Simulation summary

We ran rev-vdW-DF2 on ThOS (thorium oxysulfide) [P4/nmm, no. 129] and found that its net magnetic moment μ is 0.00 μB/atom.